1. monoclinic HfO2 in P2_1/c, pair made of a Mg substitutional on Hf and an interstitial Li atom, charge 0, spin 1/2, about C1 symmetry, nucleus: Hf with 7 O at 2.03 to 2.23 Å, 2.18 Å from the atom with the most spin: DD-PBE0 on HSE06 geometries (remark: this charge is never the stable one; the isotropic part lacks core polarization) isotropic ¹⁷⁷Hf hyperfine coupling a -16.8 MHz, axial ¹⁷⁷Hf hyperfine coupling b (A∥ = a + 2b) -0.72 MHz